ZnIn5As5Sb (C2) (close pair) was studied in r2SCAN+rVV10 (remark: doubtful: the reference from which the result counts may be unsound), where its binding energy Eb of the defect pair (negative for attraction) equals 0.010 eV. Within PBEsol, a Ta-for-Y substitution (Ta_Y) in YPtSn (P31m) (substitution level 1/9) is found to have a substitution energy of 2.62 eV. A Te-for-S substitution (Te_S) (site 1 of 2) in Sc4S3 (Cmmm) (substitution level 1/12) was studied in r2SCAN+D3(BJ), where its D(E) averaged from about 0.4 eV below to about 0.4 eV above EF equals 0.547 states/eV per atom. Within r2SCAN+D3(BJ)-ATM, the neutral Ga vacancy (V_Ga) in MgScGa (P63/mmc) (36-atom simulation cell) is found to have a D(E) averaged from about 0.4 eV below to about 0.4 eV above EF of 0.381 states/eV per atom. a Ti4Pd4Zn(001) slab (I4/mmm) (5.7 Å thin film) was studied in r2SCAN, where its D(E) averaged from about 0.2 eV below to about 0.2 eV above EF equals 1.072 states/eV per atom. Rh substituting for Pt in PtSSe (R-3m) (1 in 8) was studied in PBEsol+DMFT, where its maximum PM-phase persistent d-shell moment equals 0.029 μ_B and its largest instantaneous d-electron local moment equals 1.165 μ_B. Within PBEsol, the neutral Fr vacancy (V_Fr) in Fr2AsCl5 (I4mm) (32-atom simulation cell) (remark: doubtful: the moment doesn't fit the electron count, so bands are partly filled on this k-mesh) is found to have a total spin moment per cell of 0.738 μ_B and a maximum local spin moment of 0.062 μ_B. a NaNpCO5(100) slab (Pmn21) (12.2 Å thin film) was studied in HSEsol, where its maximum local spin moment equals 1.573 μ_B.